Al-for-Si substitutional defect at the coincidence heterointerface between C54 TiSi2(001) and two stacked graphene sheets, most stable site, one solute atom per 0.59 nm², matched at 1:4 surface cells, rotated by 0.1°, graphene strained by -2.8% and -3.4%, with a the shortest axis and c the longest | r2SCAN+rVV10 (remark: an idealized interface, with no sites tried inside the graphene) | nearest Si neighbor distance of the Al solute 2.50 angstrom | nearest Ti neighbor distance of the Al solute 2.73 angstrom | Bader charge of the Al solute 1.17 e | Voronoi polyhedral volume of the Al solute atom 18.4 Å³